Computed values

r2SCAN+rVV10 run on Mg₃ZnO₄ (Pm3̄m, #221) (remark: doubtful: it includes the strain energy of another functional's geometry) finished: MgO–ZnO mixing energy (Fm3̄m endmembers as reference) = -1.791 meV/atom